Computed values

Task: estimate the rev-vdW-DF2 result for solid Ti(C14H24N)(C7H7) (C14H24N has SMILES Cc1c(C(C)(C)C)[n-]c(C(C)(C)C)c1C, C7H7 has SMILES C1=CC=C[CH-]C=C1) (molecular crystal, space group P212121, 4 formula units per primitive cell, hypothetical packing copied from the Zr analogue).
Answer: mean Ti-N bond length 2.188 Å, mean Ti-C bond length 2.268 Å, shortest intermolecular H-H contact 2.17 Å, shortest intermolecular C-H contact 2.82 Å and shortest intermolecular C-C contact 3.49 Å

Q: What does rev-vdW-DF2 give for solid Ti(C13H14Si)(NMe2)2 (C13H14Si has SMILES c1c[cH-]c([Si]2(c3cc[cH-]c3)CCC2)c1) (molecular crystal, space group P-1, 2 formula units per primitive cell, hypothetical packing copied from the Zr analogue)?
A: The mean Ti-N bond length is 1.984 Å, the mean Ti-C bond length is 2.479 Å, the shortest intermolecular C-H contact is 2.64 Å, the shortest intermolecular H-H contact is 2.18 Å and the shortest intermolecular C-C contact is 3.42 Å.